Formula, Space group, System, Method, Electronic DOS in a window of about ±0.4 eV centered on the Fermi energy [states/eV per atom]
Al5 Mo2 Ru1, P4/mmm, "neutral Ru vacancy (VRu), supercell of 32 atoms", mBEEF, 0.604
Ca2ZrPt3Ge4, P-4m2, "neutral Pt vacancy (5-fold site), 30-atom cell", OFR2, 0.450
C2 Hf1 N2 Ti3, P4/mmm, "Ru dopant on a Ti site (RuTi) (next to 4 C and 2 N), 1 out of 12", PBEsol, 0.344
Sn4 V6 Zr1, C2/m, "neutral Sn vacancy (Vac_Sn) (12-fold site), supercell of 33 atoms", HSE06, 0.395
Sc7CBr12, R3, "Se substituting for Br (site 3 of 4), 1 in 24", PBEsol, 0.421
Al1 Ir3 V2, P4/mmm, -, AM05, 0.781
La5Ga2, Ibam, -, HSE06, 0.844
Hf3Cu4Si4, C2/m, -, r2SCAN-L, 0.387